{"compound": "gaseous SiCl3(iPr-amd)", "system": "name: trichloro(N,N'-diisopropylacetamidinato)silane", "method": "G0W0@ωB97X-D3(BJ)//ωB97X-D3(BJ)", "ionisation energy of occupied level 7, counted from the highest, degenerate levels grouped [eV]": 12.3, "ionisation energy of occupied level 8, counted from the highest, degenerate levels grouped [eV]": 12.8, "ionisation energy of occupied level 9, counted from the highest, degenerate levels grouped [eV]": 13.1, "ionisation energy of occupied level 10, counted from the highest, degenerate levels grouped [eV]": 13.2, "ionisation energy of occupied level 11, counted from the highest, degenerate levels grouped [eV]": 13.5, "ionisation energy of occupied level 12, counted from the highest, degenerate levels grouped [eV]": 13.8}
{"compound": "fcc Rh symmetric tilt Σ5 (310)/[001] GB with Nb solute", "system": "one solute atom per 0.91 nm²", "method": "DFT-r2SCAN", "remark": "only its sign was checked against measurements", "Rice-Wang change in cleavage work per impurity atom (negative when embrittling), impurity at its minimum-energy site on either cleaved surface [eV]": -0.14, "areal change in separation energy caused by the solute, for the most favorable site on either fracture surface [J m⁻²]": -0.02}
{"compound": "the transition state of the gas-phase protolysis Ru(CH3)Cp(CO)2 + HBr → RuCpBr(CO)2 + CH4", "system": "singlet path, step 2 of 2", "method": "ωB97X-D3(BJ)", "hydrogen–carbon distance for the bond that the reaction forms [angstrom]": 1.12, "hydrogen-carbon bond order from Mayer analysis for the bond that the reaction forms": 0.83}
{"compound": "wet-etch reaction in which aqueous F⁻ breaks the Si-Si bond of silicon modeled as a Si(OH)3-Si(SiH3)3 cluster", "system": "3 further explicit waters, etchant at 1 mol/L, associative path", "method": "B3LYP-D4/C-PCM", "remark": "this method missed its lab check", "ΔG(lower → upper point) at T = 25 °C using the barrier-determining pair from ωB97M-V [kJ mol⁻¹]": 55.2}
{"compound": "dissociation of adsorbed SiH3N(CH3)2 into adsorbed N(CH3)2 and SiH3 on Si-terminated Mo3Si(110) with 5.9 preadsorbed I atoms per nm²", "system": "1.35 nm² cell", "method": "optB88-vdW//rev-vdW-DF2", "remark": "the same calculation in rev-vdW-DF2 missed its lab check on clean surfaces' barriers; the layer rearranges into a higher form than its reference, and a lower one may exist", "forward barrier Ea,fwd, referenced to the adsorbed reactant [eV]": 2.42, "transition-state energy relative to the gas-phase reactant [eV]": 1.92}
{"compound": "MoO2Br2* → MoOBr2* + O* on Mo(321) precovered with 5.4 Si/nm²", "system": "1.11 nm² cell", "method": "optB88-vdW//rev-vdW-DF2", "remark": "the same calculation in rev-vdW-DF2 missed its lab check on clean surfaces' barriers; it may split as it lands", "forward barrier Ea,fwd, referenced to the adsorbed reactant [eV]": 0.34}
{"compound": "interstitial H near the interfaces of the HfO2/SiO2 stack on Si(110)", "system": "3.4 Å into the Si from interface 1, the upper (110) face of Si against SiO2, bonded to 2 Si at charge +1, bonded to 1 Si at charge -1", "method": "DFT-r2SCAN", "remark": "one site in one model; its depth differs with its charge; the same calculation in HSE06 missed its lab check", "ε(+1/-1) − E_VBM, Si [eV]": 0.63}
{"compound": "hydroxyl-covered (0001) face of alpha-Al2O3 bearing 15.3 bridged OH groups per square nanometre", "system": "C atom (in a molecule with no bond to the surface; bonded to 2 H and 2 C; one of 2 alike) of intact adsorbed trimethyl(pyrrolidino)silane, coverage 0.73 per nm²", "method": "r2SCAN ΔSCF on r2SCAN+rVV10 geometries", "remark": "not checked against measurements", "core-level C 1s binding-energy shift (relative to C bonded to 2 H and 2 C in gaseous SiMe3(NC4H8)) [eV]": -0.91, "initial-state part of the C 1s shift (relative to C bonded to 2 H and 2 C in gaseous SiMe3(NC4H8)) [eV]": -0.07, "final-state (screening) part of the C 1s shift (relative to C bonded to 2 H and 2 C in gaseous SiMe3(NC4H8)) [eV]": -0.84}
{"compound": "an O vacancy with added S near the interface of amorphous ZrO2 on amorphous Al2O3", "system": "0.1 Å into the amorphous Al2O3 from interface 1", "method": "TASK", "remark": "one site in one model; a metastable level in HSE06; includes a wider rearrangement of the stack; an unsure charge correction; the same calculation in HSE06 missed its lab check", "+4/+3 trap level above the valence band edge of amorphous ZrO2 [eV]": 1.64}
{"compound": "bare cubic TaN(100), distorted", "system": "etch step *NH2 + *NH → *N + NH3(g) (NH3 forming from NH2 and a neighbouring NH; once the site has reacted with 3 HCl), 1.54 nm² cell", "method": "RPBE//r2SCAN+rVV10", "remark": "not checked against measurements; a higher saddle may lie on the way; its electronic state is in doubt; other bonds change too; the ideal slab's distortion is peculiar to this cell; the initial surface may have a lower form; the reference surface relaxed to a lower form; the saddle covers only a later part of the step; the saddle covers only part of the step", "energy barrier of the back reaction from the adsorbed products [eV]": 1.32}
{"compound": "In-Ga-Zn oxide (amorphous, 3:1:1 metal atomic ratio)", "system": "Zn atom (neighbours O at 1.96, 2.01 and 2.03 Å; H at 1.68 Å; nearest metal In at 3.09 Å; 1.68 Å from the defect) at an O vacancy holding one H (charge -1; as H on metal; the missing O was bonded to 2 In and 2 Zn; nearest metals Zn at 1.9 Å, In at 2.2 Å, In at 2.3 Å, Zn at 2.3 Å and Zn at 3.0 Å)", "method": "r2SCAN ΔSCF", "remark": "not checked against measurements; a learned potential made the glass; it may ionize in a larger cell; metals trap two of the electrons, and in HSE06 such forms are almost never as stable as charge +1; without the cell's charged background, about 0.2 eV higher per unit of positive charge", "Zn 2p binding energy relative to the average for zinc in the defect-free film [eV]": -0.05}
{"compound": "SiH3Cl(a) → SiH2Cl(a) + H(a) on Si-terminated t-MoSi2(112) predosed to a coverage of 16.9 F atoms/nm²", "system": "1.24 nm² cell", "method": "optB88-vdW//rev-vdW-DF2", "remark": "not checked against measurements; the surface itself rearranges; the layer rearranges into a higher form than its reference, and a lower one may exist; the layer has a lower arrangement that the search missed; may include a further rebuilding of the surface", "energy change of the surface reaction, each species adsorbed on its own [eV]": 0.99}